When Fr2As3 in Fmmm, #69 is calculated with HSE06, the formation energy is -0.5 eV per atom.
We ran r²SCAN+D3(BJ) on a 2D sheet of ZrS2IBr in P-1, #2 (1L nanosheet) and found that its formation energy is -1.4 eV per atom.
We ran HSE06 on LaGaSe2 in Pmc21, #26 and found that its formation energy is -1.6 eV per atom.
We ran r²SCAN+SOC on TaNbSn in I4mm and found that its formation energy is -0.1 eV per atom.
We ran HSE06 on Mn5FeCo6 in Cmmm, #65 (remark: doubtful: it includes the strain energy of another functional's geometry) and found that its formation energy is 0.0 eV per atom.
We ran PET-MAD-S 1.6 (machine-learned potential) on W2N3 in P63/mmc (remark: doubtful: it includes the strain energy of another functional's geometry) and found that its formation energy is -0.2 eV per atom.
When CaMg5Cu2 in Immm is calculated with PBEsol, the formation energy is 0.0 eV per atom.
When W6Ag in R-3, #148 is calculated with PET-OMAD-S (machine-learned potential), the formation energy is 0.3 eV per atom.